Calculated properties

Pd₄BiAs₃ (Imm2)
functional: r2SCAN
average net Bader charge per Pd atom: -0.15 e
average net Bader charge per Bi atom: 0.58 e
average net Bader charge per As atom: 0.00 e

ZrRh₆Al₅ (Cmmm)
functional: r2SCAN
average net Bader charge per Zr atom: 1.70 e
average net Bader charge per Rh atom: -1.90 e
average net Bader charge per Al atom: 1.94 e

InSb₃Se₆ (P2₁/m)
functional: r2SCAN+rVV10
average net Bader charge per In atom: 1.21 e
average net Bader charge per Sb atom: 0.99 e
average net Bader charge per Se atom: -0.69 e

Ca₄PtGa₃ (Pmm2)
functional: r2SCAN
average net Bader charge per Ca atom: 1.35 e
average net Bader charge per Pt atom: -1.90 e
average net Bader charge per Ga atom: -1.16 e

Na₃Li₂TlI₆ (C2/m)
functional: r2SCAN+rVV10
average net Bader charge per Na atom: 0.87 e
average net Bader charge per Li atom: 0.92 e
average net Bader charge per Tl atom: 0.55 e
average net Bader charge per I atom: -0.83 e

Ca₂CuTeO₆ (P2₁/c)
functional: r2SCAN+U
average net Bader charge per Ca atom: 1.62 e
average net Bader charge per Cu atom: 1.30 e
average net Bader charge per Te atom: 3.39 e
average net Bader charge per O atom: -1.32 e

Co₂AlGe (P4/mmm)
functional: r2SCAN
average net Bader charge per Co atom: -0.99 e
average net Bader charge per Al atom: 1.96 e
average net Bader charge per Ge atom: 0.03 e

YPdPt₂ (P4/mmm)
functional: r2SCAN
average net Bader charge per Y atom: 1.78 e
average net Bader charge per Pd atom: -0.34 e
average net Bader charge per Pt atom: -0.72 e

AmCl3·6H2O (P2/c)
functional: r2SCAN+rVV10
average net Bader charge per Am atom: 2.24 e
average net Bader charge per O atom: -1.24 e
average net Bader charge per H atom: 0.62 e
average net Bader charge per Cl atom: -0.73 e

Dy3Ni6Al2 (Im-3m)
functional: r2SCAN
average net Bader charge per Dy atom: 1.29 e
average net Bader charge per Ni atom: -1.03 e
average net Bader charge per Al atom: 1.16 e

Ta₆RhAu (Pm3̄)
functional: r2SCAN
average net Bader charge per Ta atom: 0.60 e
average net Bader charge per Rh atom: -1.73 e
average net Bader charge per Au atom: -1.88 e

NiVO₄ (Imma)
functional: r2SCAN+U
average net Bader charge per Ni atom: 1.55 e
average net Bader charge per V atom: 2.33 e
average net Bader charge per O atom: -0.97 e